DFT results

crystal & space group & functional & result \\
\hline
La2NiAgZn & P21/m & r2SCAN & lanthanum 5d density of states at the Fermi energy per eV per lanthanum atom 1.25; lanthanum 4f density of states at the Fermi energy per eV per lanthanum atom 0.13; nickel 3d density of states at the Fermi energy per eV per nickel atom 0.32; silver 4d density of states at the Fermi energy per eV per silver atom 0.051; zinc 3d density of states at the Fermi energy per eV per zinc atom 0.008 \\
Fr3BrF2 & No. 71 & r2SCAN+rVV10 & ΔE_hull 39 meV atom⁻¹; ρ 6.01 g/cm³; energy of formation including the spin-orbit interaction -2.514 eV atom⁻¹ \\